DFT results

## SrPdNiZn in R3m, No. 160
DFT (PBEsol) results
lowest optical phonon at the zone centre (negative if imaginary): 60.76 cm⁻¹

## W3MoGeSi7 in P4mm, No. 99
rVV10 results
volume: 14.1 Å³ per atom

## MoCuFeAl in P4mm, No. 99
mBEEF results
computed band gap: 0.00 eV

## Ta2NiAl3 in R-3m, No. 166
r2SCAN+SOC results
volume: 14.6 Å³ per atom

## MgInGaHfO6 in R3
r2SCAN meta-GGA results
mean electron mass: 0.36 electron masses

## Zn2GeS4 in I-42m, No. 121
vdW-DF-cx results
remark: doubtful: it includes the strain energy of another functional's geometry
energy of formation: -0.69 eV per atom

## In4SeS3 in Pm
r2SCAN+D3(BJ) results
volume: 27.3 Å³ per atom

## BaMgO2 in P4/mmm, No. 123
vdW-DF2 results
remark: doubtful: the cell and its end members may not have kept one structure
energy of mixing from MgO and BaO in the Fm-3m structure: 615.2 meV/atom